Q: What does r2SCAN+rVV10 give for Ac3In (No. 221)?
A: The energy above competing phases is 52 meV/atom and the states at Fermi level is 1.57 per eV per atom.

Task: estimate the r²SCAN result for LiAl3B2O8 (Pmc21).
Answer: energy above competing phases 35 meV/atom

Task: estimate the r²SCAN result for ThRuSn (Pnma).
Answer: energy above competing phases 90 meV/atom and states at Fermi level 0.35 per eV per atom

Task: estimate the r2SCAN+rVV10 result for ThClF3 (No. 62).
Answer: energy above competing phases -14 meV/atom

Task: estimate the r2SCAN+rVV10 result for Pb3Te4 (No. 166).
Answer: energy above competing phases 130 meV/atom and states at Fermi level 0.79 per eV per atom

Q: What does r²SCAN give for SnClF (No. 129)?
A: The energy above competing phases is 58 meV/atom.

Q: What does r²SCAN give for KTeF5 (P4/nmm)?
A: The energy above competing phases is 6 meV/atom.

Task: estimate the PBE result for CsNi4S4 (No. 166).
Answer: energy above competing phases 31 meV/atom

Q: What does r2SCAN+rVV10 give for K2PtF6 (Pnma)?
A: The energy above competing phases is 29 meV/atom.